First-principles data

Task: estimate the r2SCAN+rVV10 result for BaPb2Te3 [Immm].
Answer: calculated band gap 1.59 eV

Q: What does hybrid DFT (HSE06) give for RbKHgZnAs₂ [P3m1, trigonal]?
A: The calculated band gap is 0.00 eV.

Q: What does hybrid DFT (HSE06) give for yttrium niobium nitride (YNbN₂) [P6₃/mmc, hexagonal]?
A: The calculated band gap is 0.34 eV.

Task: estimate the hybrid DFT (HSE06) result for thallium plutonium chloride (TlPu₂Cl₆) [P-31m, trigonal].
Answer: calculated band gap 0.58 eV

Q: What does hybrid DFT (HSE06) give for cesium silver indium bromide (CsAgIn₂Br₈) [P-3, trigonal]?
A: The calculated band gap is 3.19 eV.

Q: What does hybrid DFT (HSE06) give for KBi(IO₃)₃(OH) [P-1, triclinic]?
A: The calculated band gap is 4.43 eV.

Q: What does hybrid DFT (HSE06) give for NiGaIO₆ [P-31c, trigonal]?
A: The calculated band gap is 3.61 eV.

Q: What does hybrid DFT (HSE06) give for AgPb(BF₄)F₂ [P1, triclinic]?
A: The calculated band gap is 4.97 eV.

Q: What does hybrid DFT (HSE06) give for titanium palladium phosphide (Ti₃Pd₄P₄) [Pm, monoclinic]?
A: The calculated band gap is 0.00 eV.

Q: What does DFT (r2SCAN) give for yttrium copper germanide (YCu₂Ge) [Cmcm, orthorhombic]?
A: The calculated band gap is 0.00 eV.

Q: What does hybrid DFT (HSE06) give for CsCaIBr2 [I4/mcm]?
A: The calculated band gap is 5.59 eV.

Task: estimate the r2SCAN+rVV10 result for Cs2RbSr2Cl7 [I4/mmm].
Answer: calculated band gap 5.46 eV

Task: estimate the GW (G0W0@r2SCAN) result for alpha-PbO2-type manganese difluoride.
Answer: calculated band gap 6.06 eV
Experiment gives MnF2 (rutile, P42/mnm) a band gap of 9.0 eV.

Q: What does hybrid DFT (HSE06) give for C14H24O2 [P21]?
A: The calculated band gap is 5.53 eV.

Task: estimate the hybrid DFT (HSE06) result for potassium lead neptunium selenide (K₂PbNpSe₄) [P2/m, monoclinic].
Answer: calculated band gap 1.45 eV

Task: estimate the DFT (r2SCAN) result for Co₃RhGa₄ intermetallic [Pmmm, orthorhombic].
Answer: calculated band gap 0.00 eV